First-principles data

When monoclinic Cu₂SiS₃ is calculated with DFT-r2SCAN, the mean static permittivity is 9.7, the mean polar phonon is 49 meV and the mean phonon is 30 meV.

When marcasite-type RuTe₂ is calculated with DFT-r2SCAN, the mean static permittivity is 24.1, the mean polar phonon is 29 meV and the mean phonon is 20 meV.

When Mg3Nb6O11 (space group P-3m1) is calculated with DFT-r2SCAN (remark: By 300 K the gap moves by over half of itself, which is too much for a theory of second order), the mean static permittivity is 12.9, the mean polar phonon is 76 meV and the mean phonon is 46 meV.

When ordered CdTe₀.₈₇₅Se₀.₁₂₅ (space group F-43m) is calculated with DFT-r2SCAN, the mean static permittivity is 10.5, the mean polar phonon is 21 meV and the mean phonon is 13 meV.

As measured, Si3N4 (P31c) has a static permittivity of 7.68 (α, CVD, at 35 GHz, density 3.15 g/cm3). When α-Si₃N₄ is calculated with DFT-r2SCAN, the mean static permittivity is 7.7, the mean polar phonon is 120 meV and the mean phonon is 78 meV.

When Fe3Al2Si3 (space group P-1) is calculated with DFT-r2SCAN, the mean static permittivity is 44.1, the mean polar phonon is 50 meV and the mean phonon is 39 meV.

When SrAl2Se4 (space group Cccm) is calculated with DFT-r2SCAN, the mean static permittivity is 8.6, the mean polar phonon is 28 meV and the mean phonon is 23 meV.

Measurements on ZrO2 (phase not stated) find a static permittivity of 25. We ran DFT-r2SCAN on ferroelectric orthorhombic ZrO₂ and found that its mean static permittivity is 25.7, its mean polar phonon is 78 meV and its mean phonon is 46 meV.

When CdSO₄ (space group Cmcm) is calculated with DFT-r2SCAN, the mean static permittivity is 8.9, the mean polar phonon is 41 meV and the mean phonon is 58 meV.

When GaAl3N4 (space group Cm) is calculated with DFT-r2SCAN, the mean static permittivity is 8.5, the mean polar phonon is 107 meV and the mean phonon is 63 meV.

We ran DFT-r2SCAN on Ag₂ZnSnS₄ (space group I-42m) and found that its mean static permittivity is 9.8, its mean polar phonon is 34 meV and its mean phonon is 22 meV.

We ran DFT-r2SCAN on YCuOSe (space group P4/nmm) and found that its mean static permittivity is 18.8, its mean polar phonon is 36 meV and its mean phonon is 26 meV.